Computed values

At the PBEsol+SOC level, VNi in I41/amd shows a near-Fermi-level density of states (DOS, window half-width ≈ 0.2 eV) of 1.395 states/eV per atom, a largest single-site spin moment (m_max) of 0.786 μ_B and a maximum magnitude of the site-projected orbital moment of 0.010 μ_B. According to PET-MAD-S 1.6 (machine-learned potential), Sc4N2Te3 in Pnma ([100] axis strained uniaxially by +1.5%) has an E(ε) − E(0) of 1.413 meV/atom and a longitudinal stress in uniaxial tension (+) or compression (−) of 1.318 GPa. At the HSE06+D3(BJ) level, C7H6N4Se in P-1 (remark: doubtful) shows a hole effective mass mh* harmonically averaged over directions of 2.091 m_e. According to GW (G0W0@PBE), MgZnSe2 in P3m1 has a calculated band gap Eg of 2.88 eV.